{"formula": "Ti substituting for Ni at the symmetric Σ3 [11̄0] tilt grain boundary with (111) boundary plane in fluorite NiSi₂", "case": "1 solute atom per 0.88 nm²", "xc": "RPBE", "remark": "not checked against measurements; a lower, rearranged form isn't counted; the solute relaxes over 1 Å off that site", "segregation energy from its most stable form, off the lattice sites beside an empty Ni site, in bulk NiSi2 (negative if bound) (most stable site) [eV]": -0.65}